Simulation summary

Q: What does r2SCAN give for monoclinic BeF₆KY in P2₁/m, #11?
A: The shear modulus is 27 GPa and the Young's modulus is 69 GPa.